DFT results

Calculations on a Zn atom (bonded to 4 O; 3.84 Å from the defect) at an O vacancy holding one H (charge +1; as H on metal; the missing O was bonded to 1 In and 2 Zn; nearest metals Zn at 1.7 Å, Zn at 1.9 Å, In at 2.2 Å, Zn at 3.3 Å and Zn at 3.5 Å) in amorphous ternary oxide containing indium and zinc in a mole ratio of 1 to 1 with r2SCAN (remark: not checked against measurements; a learned potential made the glass; without the cell's charged background, about 0.2 eV higher per unit of positive charge; with the core hole its sign may differ) yield an initial-state Zn 1s core-level shift (CLS) from the mean Zn binding energy in the defect-free film of -0.17 eV and a Zn 1s BE shift (initial state only, same atom, defective minus pristine) of 0.07 eV.

Calculations on a Zn atom (bonded to 4 O; 2.02 Å from the defect) at an O vacancy (charge +2; the missing O was bonded to 1 Ga and 2 Zn; nearest metals Zn at 2.0 Å, Ga at 2.4 Å, Zn at 2.7 Å, Zn at 2.8 Å and Ga at 3.3 Å) in non-crystalline In–Ga–Zn oxide with [In]:[Ga]:[Zn] = 2:1:3 with r2SCAN (remark: not checked against measurements; a learned potential made the glass; includes a lasting rearrangement of the glass; without the cell's charged background, about 0.2 eV higher per unit of positive charge; with the core hole its sign may differ) yield an initial-state Zn 1s core-level shift (CLS) from the mean Zn binding energy in the defect-free film of 0.32 eV and a Zn 1s BE shift (initial state only, same atom, defective minus pristine) of 0.51 eV.

With r2SCAN, we obtain for a Zn atom (neighbours O at 1.92, 2.01, 2.14 and 2.25 Å; H at 1.69 Å; nearest metal Zn at 2.80 Å; 1.69 Å from the defect) at an O vacancy holding one H (charge +1; as H on metal; the missing O was bonded to 1 In and 3 Zn; nearest metals Zn at 1.7 Å, Zn at 2.0 Å, Zn at 2.3 Å, In at 2.8 Å and In at 3.1 Å) in amorphous ternary oxide containing indium and zinc in a mole ratio of 1 to 2 (remark: not checked against measurements; a learned potential made the glass; includes a lasting rearrangement of the glass; without the cell's charged background, about 0.2 eV higher per unit of positive charge; with the core hole its sign may differ) an initial-state Zn 1s core-level shift (CLS) from the mean Zn binding energy in the defect-free film of 0.32 eV and a Zn 1s BE shift (initial state only, same atom, defective minus pristine) of 0.48 eV.

Calculations on a Zn atom (bonded to 4 O; 2.46 Å from the defect) at interstitial H (charge -1; as a hydroxyl; nearest metals Zn at 2.5 Å, Zn at 2.5 Å, Zn at 2.8 Å, Zn at 2.9 Å and Ga at 3.0 Å) in amorphous ternary oxide containing gallium and zinc in a mole ratio of 1 to 5 with r2SCAN (remark: not checked against measurements; a learned potential made the glass; metals trap two of the electrons, and in HSE06 such forms are almost never as stable as charge +1; includes a lasting rearrangement of the glass; without the cell's charged background, about 0.2 eV higher per unit of positive charge; with the core hole its sign may differ) yield an initial-state Zn 1s core-level shift (CLS) from the mean Zn binding energy in the defect-free film of 0.45 eV and a Zn 1s BE shift (initial state only, same atom, defective minus pristine) of 0.40 eV.

Calculations on a Zn atom (bonded to 3 O and 1 H; to 4 O without the defect; 1.72 Å from the defect) at an O vacancy holding one H (charge +1; as H on metal; the missing O was bonded to 1 Ga and 2 Zn; nearest metals Zn at 1.8 Å, Ga at 1.8 Å, Ga at 2.8 Å, Zn at 2.9 Å and Zn at 3.4 Å) in amorphous In-Ga-Zn oxide (In:Ga:Zn = 1:3:6) with r2SCAN (remark: not checked against measurements; a learned potential made the glass; without the cell's charged background, about 0.2 eV higher per unit of positive charge; with the core hole its sign may differ) yield an initial-state Zn 1s core-level shift (CLS) from the mean Zn binding energy in the defect-free film of 0.56 eV and a Zn 1s BE shift (initial state only, same atom, defective minus pristine) of 0.82 eV.

Calculations on a Zn atom (bonded to 4 O; 3.92 Å from the defect) at an O vacancy holding two H (charge 0; as two H on metals; the missing O was bonded to 2 Ga and 1 Zn; nearest metals Ga at 1.7 Å, Ga at 2.9 Å, Ga at 3.1 Å, Zn at 3.6 Å and Ga at 3.7 Å) in amorphous Ga-Zn oxide (Ga:Zn = 1:1) with r2SCAN (remark: not checked against measurements; a learned potential made the glass; includes a lasting rearrangement of the glass; with the core hole its sign may differ) yield an initial-state Zn 1s core-level shift (CLS) from the mean Zn binding energy in the defect-free film of 0.13 eV and a Zn 1s BE shift (initial state only, same atom, defective minus pristine) of 0.36 eV.

Calculations on a Zn atom (bonded to 4 O; 3.30 Å from the defect) at an O vacancy with one H 2.3 Å away (charge -1; as H on metal; the missing O was bonded to 2 In and 2 Zn; the metals nearest to the vacant site are Zn at 1.6 Å, In at 1.8 Å, Zn at 1.9 Å, In at 2.3 Å and Ga at 3.4 Å) in amorphous InGaZnO4 cooled from the melt at 270 K/ps with r2SCAN (remark: not checked against measurements; a learned potential made the glass; it may ionize in a larger cell; metals trap two of the electrons, and in HSE06 such forms are almost never as stable as charge +1; without the cell's charged background, about 0.2 eV higher per unit of positive charge; with the core hole its sign may differ) yield an initial-state Zn 1s core-level shift (CLS) from the mean Zn binding energy in the defect-free film of 0.20 eV and a Zn 1s BE shift (initial state only, same atom, defective minus pristine) of -0.29 eV.

With r2SCAN, we obtain for a Zn atom (bonded to 5 O; 3.72 Å from the defect) at an O vacancy (charge 0; the missing O was bonded to 2 In and 1 Zn; nearest metals In at 1.8 Å, Zn at 2.0 Å, In at 2.1 Å, In at 3.5 Å and Ga at 3.5 Å) in amorphous In-Ga-Zn oxide (In:Ga:Zn = 4:2:3) (remark: not checked against measurements; a learned potential made the glass; with the core hole its sign may differ) an initial-state Zn 1s core-level shift (CLS) from the mean Zn binding energy in the defect-free film of -0.09 eV and a Zn 1s BE shift (initial state only, same atom, defective minus pristine) of 0.01 eV.

Calculations on a Zn atom (bonded to 4 O; 2.78 Å from the defect) at interstitial H (charge +1; as a hydroxyl; nearest metals In at 2.6 Å, In at 2.7 Å, In at 2.7 Å, Zn at 2.8 Å and In at 2.9 Å) in amorphous ternary oxide containing indium and zinc in a mole ratio of 2 to 1 with r2SCAN (remark: not checked against measurements; a learned potential made the glass; includes a lasting rearrangement of the glass; without the cell's charged background, about 0.2 eV higher per unit of positive charge; with the core hole its sign may differ) yield an initial-state Zn 1s core-level shift (CLS) from the mean Zn binding energy in the defect-free film of 0.34 eV and a Zn 1s BE shift (initial state only, same atom, defective minus pristine) of 0.04 eV.

Calculations on a Zn atom (bonded to 4 O; 3.56 Å from the defect) at an O vacancy (charge 0; the missing O was bonded to 2 In and 1 Zn; nearest metals Zn at 1.2 Å, In at 1.9 Å, In at 2.1 Å, Zn at 3.2 Å and Zn at 3.4 Å) in amorphous ternary oxide containing indium and zinc in a mole ratio of 1 to 3 with r2SCAN (remark: not checked against measurements; a learned potential made the glass; with the core hole its sign may differ) yield an initial-state Zn 1s core-level shift (CLS) from the mean Zn binding energy in the defect-free film of 0.31 eV and a Zn 1s BE shift (initial state only, same atom, defective minus pristine) of -0.01 eV.

With r2SCAN, we obtain for a Zn atom (bonded to 4 O; 2.35 Å from the defect) at an O vacancy holding one H (charge -1; as H on metal; the missing O was bonded to 1 In and 3 Zn; nearest metals Zn at 1.9 Å, Zn at 2.0 Å, Zn at 2.1 Å, In at 2.6 Å and Zn at 3.1 Å) in amorphous ternary oxide containing indium and zinc in a mole ratio of 1 to 5 (remark: not checked against measurements; a learned potential made the glass; metals trap two of the electrons, and in HSE06 such forms are almost never as stable as charge +1; without the cell's charged background, about 0.2 eV higher per unit of positive charge; with the core hole its sign may differ) an initial-state Zn 1s core-level shift (CLS) from the mean Zn binding energy in the defect-free film of 0.04 eV and a Zn 1s BE shift (initial state only, same atom, defective minus pristine) of 0.00 eV.

Calculations on a Zn atom (bonded to 4 O; 3.85 Å from the defect) at interstitial H (charge -1; as H on metal; nearest metals In at 1.8 Å, Zn at 2.0 Å, In at 2.6 Å, Ga at 3.0 Å and Ga at 3.2 Å) in non-crystalline In–Ga–Zn oxide with [In]:[Ga]:[Zn] = 4:1:1 with r2SCAN (remark: not checked against measurements; a learned potential made the glass; usually not the lowest form at this charge; without the cell's charged background, about 0.2 eV higher per unit of positive charge; with the core hole its sign may differ) yield an initial-state Zn 1s core-level shift (CLS) from the mean Zn binding energy in the defect-free film of 0.30 eV and a Zn 1s BE shift (initial state only, same atom, defective minus pristine) of -0.04 eV.

Calculations on a Zn atom (with a share of the trapped electrons; neighbours O at 1.95, 2.05 and 2.06 Å; nearest metal Ga at 2.46 Å; 4.11 Å from the defect) at interstitial H (charge -1; as a hydroxyl; nearest metals Ga at 2.4 Å, Ga at 2.5 Å, Zn at 2.8 Å, Ga at 2.9 Å and Ga at 3.0 Å) in amorphous ternary oxide containing gallium and zinc in a mole ratio of 5 to 1 with r2SCAN (remark: not checked against measurements; a learned potential made the glass; metals trap two of the electrons; includes a lasting rearrangement of the glass; without the cell's charged background, about 0.2 eV higher per unit of positive charge; with the core hole its sign may differ) yield an initial-state Zn 1s core-level shift (CLS) from the mean Zn binding energy in the defect-free film of 0.45 eV and a Zn 1s BE shift (initial state only, same atom, defective minus pristine) of 0.57 eV.

Calculations on a Zn atom (bonded to 4 O; 2.38 Å from the defect) at interstitial H (charge +1; as a hydroxyl; nearest metals Zn at 2.4 Å, Ga at 2.5 Å, Ga at 2.5 Å, In at 2.7 Å and In at 2.8 Å) in amorphous In-Ga-Zn oxide (In:Ga:Zn = 1:4:1) with r2SCAN (remark: not checked against measurements; a learned potential made the glass; without the cell's charged background, about 0.2 eV higher per unit of positive charge; with the core hole its sign may differ) yield an initial-state Zn 1s core-level shift (CLS) from the mean Zn binding energy in the defect-free film of -0.04 eV and a Zn 1s BE shift (initial state only, same atom, defective minus pristine) of 0.28 eV.

Calculations on a Zn atom (bonded to 3 O; to 4 O without the defect; 1.81 Å from the defect) at an O vacancy (charge 0; the missing O was bonded to 2 Ga and 2 Zn; nearest metals Ga at 1.3 Å, Zn at 1.8 Å, Zn at 2.0 Å, Ga at 2.4 Å and Ga at 3.2 Å) in non-crystalline In–Ga–Zn oxide with [In]:[Ga]:[Zn] = 1:2:1 with r2SCAN (remark: not checked against measurements; a learned potential made the glass; includes a lasting rearrangement of the glass; with the core hole its sign may differ) yield an initial-state Zn 1s core-level shift (CLS) from the mean Zn binding energy in the defect-free film of 0.96 eV and a Zn 1s BE shift (initial state only, same atom, defective minus pristine) of 0.53 eV.

Calculations on a Zn atom (bonded to 4 O; 3.65 Å from the defect) at an O vacancy with one H 2.7 Å away (charge -1; as H on metal; the missing O was bonded to 1 In, 1 Ga and 1 Zn; the metals nearest to the vacant site are Ga at 1.6 Å, Zn at 1.7 Å, In at 2.3 Å, Zn at 3.2 Å and Zn at 3.7 Å) in non-crystalline In–Ga–Zn oxide with [In]:[Ga]:[Zn] = 5:1:6 with r2SCAN (remark: not checked against measurements; a learned potential made the glass; it may ionize in a larger cell; metals trap two of the electrons, and in HSE06 such forms are almost never as stable as charge +1; without the cell's charged background, about 0.2 eV higher per unit of positive charge; with the core hole its sign may differ) yield an initial-state Zn 1s core-level shift (CLS) from the mean Zn binding energy in the defect-free film of -0.01 eV and a Zn 1s BE shift (initial state only, same atom, defective minus pristine) of -0.17 eV.

With r2SCAN, we obtain for a Zn atom (bonded to 4 O; 3.68 Å from the defect) at an O vacancy holding two H (charge +2; as one H on metal and a hydroxyl; the missing O was bonded to 1 Ga and 3 Zn; nearest metals Ga at 1.7 Å, Zn at 2.1 Å, Zn at 2.3 Å, Zn at 2.9 Å and Ga at 3.4 Å) in amorphous ternary oxide containing gallium and zinc in a mole ratio of 1 to 2 (remark: not checked against measurements; a learned potential made the glass; without the cell's charged background, about 0.2 eV higher per unit of positive charge; with the core hole its sign may differ) an initial-state Zn 1s core-level shift (CLS) from the mean Zn binding energy in the defect-free film of -0.01 eV and a Zn 1s BE shift (initial state only, same atom, defective minus pristine) of 0.06 eV.

With r2SCAN, we obtain for a Zn atom (bonded to 4 O; 3.36 Å from the defect) at interstitial H (charge -1; as H on metal; nearest metals In at 1.8 Å, In at 2.0 Å, Zn at 2.5 Å, Zn at 2.7 Å and In at 2.9 Å) in non-crystalline In–Ga–Zn oxide with [In]:[Ga]:[Zn] = 5:1:3 (remark: not checked against measurements; a learned potential made the glass; usually not the lowest form at this charge; without the cell's charged background, about 0.2 eV higher per unit of positive charge; with the core hole its sign may differ) an initial-state Zn 1s core-level shift (CLS) from the mean Zn binding energy in the defect-free film of -0.26 eV and a Zn 1s BE shift (initial state only, same atom, defective minus pristine) of -0.16 eV.

With r2SCAN, we obtain for a Zn atom (bonded to 5 O; 2.71 Å from the defect) at interstitial H (charge +1; as a hydroxyl; nearest metals In at 2.6 Å, In at 2.6 Å, Zn at 2.7 Å, In at 2.8 Å and In at 3.3 Å) in non-crystalline In–Ga–Zn oxide with [In]:[Ga]:[Zn] = 10:1:1 (remark: not checked against measurements; a learned potential made the glass; without the cell's charged background, about 0.2 eV higher per unit of positive charge; with the core hole its sign may differ) an initial-state Zn 1s core-level shift (CLS) from the mean Zn binding energy in the defect-free film of -0.18 eV and a Zn 1s BE shift (initial state only, same atom, defective minus pristine) of 0.18 eV.